Calculated properties

SmS2 (P2_1/c) / SevenNet-0 (machine-learned potential) / formation energy -1.7 eV per atom
Pt3NiCo4W4Ti4 (Immm) / optPBE-vdW / density of states within about 0.4 eV of the Fermi level 0.974 states/eV per atom / energy of mixing from TiWCoPt and TiWCoNi in the Pmmm structure 5.142 meV/atom